Simulation summary

## Cd₂SnO₃ (space group P3̄m1, No. 164)
HSE06 results
remark: doubtful: it includes the strain energy of another functional's geometry
energy of formation: -0.89 eV/atom

## Cu7Pb (space group Fm-3m)
LDA results
energy of formation: 0.20 eV/atom

## NbSi₅CGe₅ (space group P3m1, No. 156)
PET-OMat-S (machine-learned potential) results
energy of formation: 0.34 eV/atom

## LaY2Co2B2P3 (space group I4/mmm)
PET-OMat-S (machine-learned potential) results
energy of formation: -0.84 eV/atom

## Al₂SnN (space group P6₃/mmc, No. 194)
r2SCAN results
energy of formation: -0.17 eV/atom

## Pd₈Pb₂Bi (space group C2/m, No. 12)
rev-vdW-DF2 results
remark: doubtful: it includes the strain energy of another functional's geometry
energy of formation: -0.09 eV/atom

## ZrICl (space group P1), P1 order
PET-MAD-S 1.6+D3(BJ) (machine-learned potential) results
energy of formation: -1.60 eV/atom

## ZrSnS₄ (space group P4̄m2, No. 115)
TPSS results
remark: doubtful: it includes the strain energy of another functional's geometry
energy of formation: -0.99 eV/atom